DFT results

r2SCAN+U gives monoclinic NpSrK2O4 in P2/m, no. 10 a mean Bader basin volume V_Bader of K of 19.7 Å3, a mean Bader basin volume V_Bader of Sr of 16.9 Å3, a mean Bader basin volume V_Bader of Np of 17.3 Å3 and a mean Bader basin volume V_Bader of O of 16.8 Å3.
r2SCAN gives rhombohedral AuPd2RhBa6 in R3, no. 146 a calculated VBM–CBM gap of 0.00 eV.